Simulation summary

PBEsol gives MgCu2SnSe4 in Pmn21 a formation energy of -0.48 eV per atom. r2SCAN gives Co3CuNi4 in P2/m (remark: doubtful: it includes the strain energy of another functional's geometry) a formation energy of 0.04 eV per atom. HSE06 gives Ca2Pb2Te3S in No. 139 a formation energy of -1.17 eV per atom. SevenNet-0+D3(BJ) (machine-learned potential) gives Sr2Ag2ZrSe2S3 in No. 12 a formation energy of -1.38 eV per atom. rVV10 gives a sheet of In3GaSe3S in No. 26 (1 ML) a formation energy of -0.45 eV per atom. r2SCAN gives Bi3AsTe3 in No. 11 (remark: doubtful: it includes the strain energy of another functional's geometry) a formation energy of -0.12 eV per atom. TPSS gives stibnite Sb2S3 in Pnma (remark: doubtful: it includes the strain energy of another functional's geometry) a formation energy of -0.28 eV per atom. In the lab, it shows a formation enthalpy of -36 kcal/mol (298 K). MS1 predicts that Ca4ZnO5 in No. 79 (remark: doubtful: it includes the strain energy of another functional's geometry) has a formation energy of -2.66 eV per atom. PET-OMat-S (machine-learned potential) predicts that CoNi3 in No. 44 has a formation energy of 0.02 eV per atom. LDA gives Li3MnPt4Sn4 in No. 215 (remark: not the ground state; doubtful: it includes the strain energy of another functional's geometry) a formation energy of -0.45 eV per atom. HSE06 gives Ca8Pd3Au3Zn2 in No. 42 (remark: doubtful: it includes the strain energy of another functional's geometry) a formation energy of -0.65 eV per atom. PBEsol predicts that CaPtPdIn in No. 216 has a formation energy of -0.66 eV per atom. PET-OMAD-S (machine-learned potential) predicts that Ga3Al2N2As3 in No. 160 has a formation energy of -0.24 eV per atom. HSE06+D3(BJ) predicts that a sheet of NbSn3S8 in P2/m (1 layer) (remark: doubtful: it includes the strain energy of another functional's geometry) has a formation energy of -0.59 eV per atom. r2SCAN+rVV10 predicts that ordered CdSe0.5Te0.5 in No. 26 (remark: doubtful: it includes the strain energy of another functional's geometry) has a formation energy of -0.60 eV per atom. N12 predicts that Pb4Sn4S4TeSe3 in No. 8 has a formation energy of -0.38 eV per atom. PBEsol gives Zr3Mn2Zn in No. 123 a formation energy of -0.14 eV per atom. r2SCAN gives HfTi3W4As8 in Cm a formation energy of -0.52 eV per atom. PBEsol predicts that CdHg3STe3 in No. 38 has a formation energy of -0.21 eV per atom. N12 predicts that ordered Sn0.5Ge0.5Se2 in No. 15 (remark: doubtful: it includes the strain energy of another functional's geometry) has a formation energy of -0.23 eV per atom. r2SCAN gives Au2Pd3Sn2 in C2/m a formation energy of -0.31 eV per atom. HSE06 gives ScZrPSe in No. 160 (remark: doubtful: it includes the strain energy of another functional's geometry) a formation energy of -1.64 eV per atom. rev-vdW-DF2 predicts that VMnFeAl in No. 216 (remark: doubtful: it includes the strain energy of another functional's geometry) has a formation energy of -0.38 eV per atom. LDA gives CoRh3Cu4Al8 in Imm2 (remark: doubtful: it includes the strain energy of another functional's geometry) a formation energy of -0.66 eV per atom.